{"formula": "monoclinic scandium gallium nitride Sc5GaN6 (010)", "sg": "C2/m, no. 12", "case": "14.1 Å thick film", "xc": "GGA-PBEsol", "specific surface energy [J/m²]": 2.79}